Simulation summary

| Crystal | Case | Functional | Remark | Result |
|---|---|---|---|---|
| 4H-SiC | titanium–vacancy defect pair (Ti_Si–V_C), hk configuration, C(h) and Si(k) sites, total magnetic moment 1 μ_B for q = +1 and 0 μ_B for q = 0 | r²SCAN | the spin is unsure | generalised configuration coordinate offset ΔQ between the +1 and 0 charge states 1.23 amu^½ Å; largest atom displacement on changing charge state, +1/0 0.10 angstrom |
| charge-compensated Y/Ti co-doped polar orthorhombic HfO2 (Pca2_1) with Y on 12.5% and Ti on 6.25% of cation sites and vacancies on 3.12% of O sites | zero stress, one Hf26Y4Ti2O62 special quasirandom structure (SQS) | r²SCAN | not checked against measurements; the polar phase is strongly distorted | Hill-averaged bulk modulus 212 GPa; Hill shear modulus, GH 95 GPa |